Computed values

Crystal, Symmetry, Method, "⟨γ⟩_Wulff (MLIP-relaxed slabs, not DFT-relaxed) [J m-2]", Wulff area fraction of the main facet family from slabs relaxed with a machine-learning potential but not with DFT [%], Flatness of the equilibrium crystal shape from slabs relaxed with a machine-learning potential rather than DFT, Equilibrium crystal shape (ECS) elongation from MLFF-relaxed slabs without DFT relaxation, Sphericity Ψ of the Wulff construction from slabs optimized with a machine-learned interatomic potential and not with DFT
cubic Bi3Ga5O12, "Ia-3d, #230", "a learned potential, on slabs that it relaxed and DFT didn't", 1.23, 45, 1, 1, 0.96
monoclinic La5RhTe4, "C2/m, #12", "a learned potential, on slabs that it relaxed and DFT didn't", 0.59, 59, 1.25, 1.04, 0.81
monoclinic Ca3Gd10Zr3S24, "P2/m, #10", "a learned potential, on slabs that it relaxed and DFT didn't", 0.58, 39, 1.68, 1.13, 0.82
SnV16S24, P-1, "a learned potential, on slabs that it relaxed and DFT didn't", 0.56, 51, 2.08, 1.52, 0.75